r2SCAN+rVV10 predicts that the reaction MoO2Br2 → MoO2Br2* (in which the surface's Si-N bond parts) at a full inhibitor layer of acetylacetone (enol) (bound by Hacac + NH2* → C5H7O2* + NH3; 3.4 per nm²), less one molecule per cell, on amorphous Si3N4 with surface densities of 4.3 NH2 and 4.3 NH per nm² (1.16 nm² periodic slab model) (remark: an unconfirmed saddle; one patch of a glass that a learned potential made; the slab has a lower form) has an interatomic distance between the reacting oxygen and silicon atoms at the transition state of 1.77 Å, an interatomic distance between the reacting silicon and nitrogen atoms at the transition state of 2.38 Å and an interatomic distance between the reacting molybdenum and nitrogen atoms at the transition state of 2.10 Å.